{"compound": "Ir3Hf on amorphous HfO2", "method": "r²SCAN", "remark": "a learned potential made the glass", "Φ_m of the separated electrode [eV]": 4.11, "unrelaxed work of adhesion [J/m^2]": 2.87}
{"compound": "Ta in contact with ZrO₂", "method": "r²SCAN", "remark": "a learned potential made the glass", "Φ_m of the separated electrode [eV]": 4.01, "unrelaxed work of adhesion [J/m^2]": 4.04}
{"compound": "Y₃Pt in contact with Al₂O₃", "method": "r²SCAN", "remark": "a learned potential made the glass", "Φ_m of the separated electrode [eV]": 2.95}
{"compound": "Os₃Hf in contact with ZrO₂", "method": "r²SCAN", "remark": "a learned potential made the glass", "Φ_m of the separated electrode [eV]": 3.81, "unrelaxed work of adhesion [J/m^2]": 3.52}